Computed values

## Mg in place of one Ni atom 0.3 Å below the Ni/Si-terminated NiSi(111) surface, axes b < a < c, Mg relaxes off the site
BEEF-vdW on rescaled rev-vdW-DF2 geometries results
remark: the same calculation in rev-vdW-DF2 missed its lab check on pure metals
E_f(Mg_Ni) vs. solid Mg and FM bulk Ni: 0.64 eV
energy of segregation from the corresponding site 4.0 Å deep to this site (negative if favorable): -1.77 eV

## B substituted at the W position in non-crystalline WN, avg. over sites
RPBE on r2SCAN geometries results
remark: not checked against measurements; a learned potential made the glass
substitution energy with bulk B and bulk W as reference states: 0.21 eV

## Si in place of one Ru atom 4.3 Å below the Al-terminated RuAl(100) surface
RPBE on rescaled rev-vdW-DF2 geometries results
remark: the same calculation in rev-vdW-DF2 missed its lab check on pure metals
E_sub (Si replacing Ru, solid Si and Ru as references): 0.72 eV

## Mo in place of one Ti atom 4.2 Å below the TiN(100) surface
BEEF-vdW on rescaled rev-vdW-DF2 geometries results
remark: the same calculation in rev-vdW-DF2 missed its lab check on pure metals
E_sub (Mo replacing Ti, solid Mo and Ti as references): 3.12 eV

## Si-terminated tetragonal MoSi₂(112) surface with one Si atom at 4.4 Å depth replaced by As
r2SCAN+rVV10 on rescaled rev-vdW-DF2 geometries results
remark: the same calculation in rev-vdW-DF2 missed its lab check on pure metals
substitution energy of As for Si (As referenced to gas-phase AsH₃ minus 3/2 H₂, Si to solid Si): 0.04 eV

## P substituting for one Al atom in the top layer of Al/Co-terminated CoAl(110)
RPBE on rescaled rev-vdW-DF2 geometries results
remark: the same calculation in rev-vdW-DF2 missed its lab check on pure metals
substitution energy of P for Al (P referenced to gas-phase PH₃ minus 3/2 H₂, Al to solid Al): -0.36 eV
energy of segregation from the corresponding site 4.1 Å deep to this site (negative if favorable): -1.05 eV

## Y substituted at the Ta position in non-crystalline Ta₂N, avg. over sites
r²SCAN results
remark: not checked against measurements; a learned potential made the glass
substitution energy with bulk Y and bulk Ta as reference states: 0.27 eV

## Si-terminated tetragonal WSi₂(112) surface with one Si atom at 2.5 Å depth replaced by Sb
BEEF-vdW on rescaled rev-vdW-DF2 geometries results
remark: the same calculation in rev-vdW-DF2 missed its lab check on pure metals; metastable, as a structure with a displaced host atom lies lower
substitution energy of Sb for Si (Sb referenced to gas-phase SbH₃ minus 3/2 H₂, Si to solid Si): 1.03 eV
energy of segregation from the corresponding site 4.4 Å deep to this site (negative if favorable): 0.24 eV

## Ge_Mo defect 0.6 Å beneath the Si-terminated (110) surface of Mo₃Si
rev-vdW-DF2 results
remark: this method missed its lab check on pure metals
E_sub (Ge replacing Mo, solid Ge and Mo as references): 0.94 eV
energy of segregation from the corresponding site 4.1 Å deep to this site (negative if favorable): -0.74 eV

## In in place of one Ru atom 3.9 Å below the stepped Ru(10-15) surface
BEEF-vdW on rescaled rev-vdW-DF2 geometries results
remark: the same calculation in rev-vdW-DF2 missed its lab check on pure metals
substitution energy of In for Ru (In referenced to gas-phase InH₃ minus 3/2 H₂, Ru to solid Ru): -1.10 eV

## single Ti_Si defect 3.0 Å beneath the Si-terminated NiSi₂(111) surface
RPBE on rescaled rev-vdW-DF2 geometries results
remark: the same calculation in rev-vdW-DF2 missed its lab check on pure metals
E_sub (Ti replacing Si, solid Ti and Si as references): -0.72 eV
energy of segregation from the corresponding site 4.6 Å deep to this site (negative if favorable): -0.21 eV

## Rh(110) slab with a single Ta-for-Rh substitution at 5.2 Å depth
RPBE on rescaled rev-vdW-DF2 geometries results
remark: the same calculation in rev-vdW-DF2 missed its lab check on pure metals
E_sub (Ta replacing Rh, solid Ta and Rh as references): -2.10 eV

## C in place of one Nb atom in the top plane of the Nb(110) surface, C relaxes off the site
RPBE on rescaled rev-vdW-DF2 geometries results
remark: the same calculation in rev-vdW-DF2 missed its lab check on pure metals
substitutional incorporation energy (C supplied by gaseous CH₄ minus 2 H₂, displaced Nb going to crystalline Nb): 1.72 eV
energy of segregation from the corresponding site 4.6 Å deep to this site (negative if favorable): -1.50 eV

## Ag in place of one Ni atom 4.4 Å below the Ni-terminated δ-Ni2Si(100) surface, axes b < a < c
r2SCAN+rVV10 on rescaled rev-vdW-DF2 geometries results
remark: the same calculation in rev-vdW-DF2 missed its lab check on pure metals; the clean slab may be magnetic
E_f(Ag_Ni) vs. solid Ag and FM bulk Ni: 1.85 eV

## single Ga_Si defect 1.9 Å beneath the Si-terminated NbSi₂(10-12) surface
RPBE on rescaled rev-vdW-DF2 geometries results
remark: the same calculation in rev-vdW-DF2 missed its lab check on pure metals
substitution energy of Ga for Si (Ga referenced to gas-phase GaH₃ minus 3/2 H₂, Si to solid Si): -0.35 eV
energy of segregation from the corresponding site 4.1 Å deep to this site (negative if favorable): 0.21 eV

## Cu(100) slab with a single B-for-Cu substitution at 1.8 Å depth
RPBE on rescaled rev-vdW-DF2 geometries results
remark: the same calculation in rev-vdW-DF2 missed its lab check on pure metals
substitution energy of B for Cu (B referenced to gas-phase BH₃ minus 3/2 H₂, Cu to solid Cu): 0.75 eV
energy of segregation from the corresponding site 5.4 Å deep to this site (negative if favorable): -0.31 eV